We ran PBEsol on Sn$_{4}$GePb$_{7}$ (Cm) and found that its D(E) averaged from about 0.4 eV below to about 0.4 eV above E$_{F}$ is 0.252 states/eV per atom. When TaNb (P4/nmm) (ordered P4/nmm structure with 50% unlike-atom pairs) is calculated with revPBE, the D(E) averaged from about 0.4 eV below to about 0.4 eV above E$_{F}$ is 1.348 states/eV per atom. We ran WC on tungsten triselenide (WSe$_{3}$) (P6/mmm) and found that its D(E) averaged from about 0.4 eV below to about 0.4 eV above E$_{F}$ is 0.704 states/eV per atom. When TaZrC (P3m1) is calculated with PBEsol, the D(E) averaged from about 0.4 eV below to about 0.4 eV above E$_{F}$ is 0.772 states/eV per atom.